First-principles data

compound; system; theory; remark; ⁶⁷Zn quadrupole coupling constant (C_Q) [MHz]
InGaZnO4 (amorphous, quench rate = 270 K/ps); Zn atom (bonded to 4 O at 1.96 to 2.02 Å), sample 1, generated by quenching, no defect introduced; r²SCAN with semicore states; "such values missed their lab check; a learned potential made the glass"; 20.1